Calculated properties

reaction of ScHCl2 with H2 to form ScH2Cl and HCl in the gas phase by CCSD(T)//ωB97X-D3(BJ) (remark: the same calculation in ωB97M-V missed its lab check on transition metals' reaction enthalpies) => enthalpy change from reactants to products at 298 K 219.3 kJ/mol
zincblende GaAs, vacancy-S pair (V_As–S_As), M_tot = 1 μ_B at q = +1, M_tot = 0 μ_B at q = 0 by DD-r2SCAN (remark: one charge is never the lowest (negative U); such values missed their lab check) => ΔE_rel at q = 0, initial geometry q = +1 0.33 eV
rhombohedral LaAlO3 [R-3c], Zr on La's site by r²SCAN (remark: this charge state isn't settled) => nearest-neighbor Zr-O distance (charge state -1) 2.23 Å, displacement of Zr from the lattice site in charge state -1 0.70 Å
amorphous In-Zn oxide (In:Zn = 2:1), hydroxyl's O at interstitial H (charge +1) by r2SCAN ΔSCF (remark: a learned potential made the glass; without the cell's charged background, about 0.2 eV higher per unit of positive charge; some sites aren't minima in HSE06; some sites include a lasting rearrangement of the glass) => O 1s core-level shift (CLS) averaged over 32 sites and referenced to the mean O binding energy in the defect-free film 1.52 eV, shift in O 1s core-electron binding energy (ΔCEBE) from the O average of the film without defects, minimum of 32 sites 0.88 eV, O 1s BE shift vs. the defect-free film's O mean (highest of 32 sites) 2.26 eV, average O 1s binding energy shift of the 5 O atoms coordinated by 2 In, with respect to the O average in the defect-free film 1.07 eV, mean core-level binding-energy shift ΔEB of O 1s (10 sites bonded to 2 In and 1 Zn, zero at the O average of the defect-free film) 1.65 eV, average O 1s binding energy shift of the 10 O atoms coordinated by 3 In, with respect to the O average in the defect-free film 1.58 eV
o-HfO2 [Pca21], Y-Ta pair (Y_Hf–Ta_Hf), charge -1, spin 1/2, about C1 symmetry, nucleus: Y with 7 O at 2.19 to 2.35 Å, part of the defect, 3.7 Å from the atom with the most spin by PBEsol on HSE06 geometries (remark: the electron may be partly the host's own) => local spin population from Voronoi analysis 0.001 electrons
the sublimation Fe2(ptac)4(OEt)2(s) → Fe2(ptac)4(OEt)2(g), molecular crystal, space group P-1, 1 formula unit per primitive cell by PBE0-D4//rev-vdW-DF2 (remark: the same calculation in rev-vdW-DF2 missed its lab check on differences between like compounds) => E_sub (no ZPE or thermal corrections) 152.3 kJ/mol, latent heat of sublimation at 298 K, estimated by subtracting 2RT from the static energy 147.4 kJ/mol, D4 term of the sublimation energy excluding zero-point and thermal effects 160.4 kJ/mol
amorphous InGaZnO4, Zn atom (with a share of the trapped electrons; neighbours O at 1.98, 2.01 and 2.10 Å; nearest metal Ga at 2.50 Å; 1.64 Å from the defect) at an O vacancy with one H 2.2 Å away (charge -1; as H on metal; the missing O was bonded to 1 Ga and 2 Zn; the metals nearest to the vacant site are Zn at 1.6 Å, Ga at 1.7 Å, Zn at 1.7 Å, Zn at 2.7 Å and Zn at 3.3 Å) by HSE06 ΔSCF on r2SCAN geometries (remark: not checked against measurements; a learned potential made the glass; it may ionize in a larger cell; metals trap two of the electrons, and in HSE06 such forms are almost never as stable as charge +1; without the cell's charged background, about 0.2 eV higher per unit of positive charge) => ΔBE(Zn 2p) relative to the Zn mean in the defect-free film 0.02 eV
bare θ-TaN(0001), ending in Ta, ordered monolayer of the phosphonic acid C18H39O3P (R-PO(OH)2 → RPO3H* + ½ H2, R = octadecyl), coverage 3.36 molecules nm⁻², 1 per surface cell by BEEF-vdW on rev-vdW-DF2 geometries (remark: this kind of calculation missed its lab check; such changes were mostly too negative; a packing that reacted further is lower, so the layer may not last) => work function shift ΔΦ on coating -2.93 eV
thermal atomic layer deposition of Mo on Mo(111) from MoO2Cl2 and SiH4, with MoO2Cl2 dosed first, doses: 10 Pa for 2 s then 100 Pa for 10 s, with 5 s purges by a mean-field microkinetic model on optB88-vdW//rev-vdW-DF2 (worse than guessing on published processes) (remark: this model missed its lab check; some by-products' volatility is assumed; a real surface may go on oxidising; no growth of Mo, with solid SiO2 favoured; that may be false, as this functional puts deposition too far uphill) => net growth per cycle of molybdenum at a deposition temperature of 100 °C 0.00 atoms/nm², net growth per cycle of molybdenum at a deposition temperature of 200 °C 0.00 atoms/nm², net growth per cycle of molybdenum at a deposition temperature of 300 °C 0.00 atoms/nm², net growth per cycle of molybdenum at a deposition temperature of 400 °C 0.00 atoms/nm²
clean Ag(111) surface, band of the antisymmetric deformation of CH3 bonded to N (the higher in wavenumber of 2 such; 2 modes per cell) at the reacting site after the step SiMe3(NMe2) → SiMe3* + NMe2*, 1.2 nm² surface cell by rev-vdW-DF2 (remark: such values missed their lab check in r2SCAN+rVV10; the product may have lower forms) => intensity-weighted centroid of the harmonic frequencies 1435 cm⁻¹
Ir(acac)(CO)2* → Ir(CH3C(O)CC(CH3)O)(CO)2* + H* on Ir(211) with an Al precoverage of 4.4 per nm², 1.82 nm² cell, acac: acetylacetonate by r2SCAN+rVV10//rev-vdW-DF2 (remark: the same calculation in rev-vdW-DF2 missed its lab check on clean surfaces' barriers; an adsorbed state may be short-lived; only an estimate, as no saddle converged) => Ea from the adsorbed reactant 0.03 eV
(100) HfF4 surface, reaction Hf* + 4 F* + 2 Htfac(g) → Hf vacancy + HfF2(tfac)2(g) + 2 HF(g) (tfac = trifluoroacetylacetonate) at a top Hf atom (originally bonded to 6 F), 1.52 nm² supercell by RPBE//r2SCAN+rVV10 (remark: r2SCAN+rVV10 missed its lab check on which materials etch) => ΔE_rxn per atom removed (overall reaction) 1.12 eV